DFT results

[MACE-MPA-0 (machine-learned potential)] HfZr2N3 (hafnium zirconium nitride) (space group Pmmn): softest optical mode frequency at q = 0 (negative if unstable) = 85.12 1/cm
[DFT-PBEsol] Ni-Ga-Al compound Ni2GaAl2 (space group P3m1): softest optical mode frequency at q = 0 (negative if unstable) = 158.9 1/cm